Calculated properties

At the r2SCAN+rVV10 level, the Au_2 cluster supported on bare rutile TiO₂(110) (energetically best mounded or standing shape) (remark: depends on the slab's thickness) shows a shortest Au-Au bond length in the cluster of 2.46 angstrom, a d_min to surface O of 2.19 angstrom, a net atomic charge summed over the cluster, Bader method of 0.00 e, a Hirshfeld-partitioned net spin moment on the supported cluster of 0.0 Bohr magnetons and a cluster/support interaction energy with the isolated cluster kept at its adsorbed geometry (positive for attraction) of 1.36 eV.

At the r2SCAN+rVV10 level, a 3-atom Au cluster on monolayer 1T-PtSe2 (lowest flat-lying form) shows a shortest Au-Au bond length in the cluster of 2.65 angstrom, a d_min to surface Se of 2.47 angstrom, a net atomic charge summed over the cluster, Bader method of -0.01 e, a Hirshfeld-partitioned net spin moment on the supported cluster of 0.0 Bohr magnetons and a cluster/support interaction energy with the isolated cluster kept at its adsorbed geometry (positive for attraction) of 2.32 eV.